BiZnF6 (space group P-31c), (0001) surface, ending in half a plane of Zn over 3 F by DFT (r2SCAN) -> workfunction 7.57 eV
tetragonal lanthanum osmium silicide (LaOs2Si2) (space group I4/mmm), (001) surface plane, Si termination above 2 Os by DFT (r2SCAN) -> workfunction 4.88 eV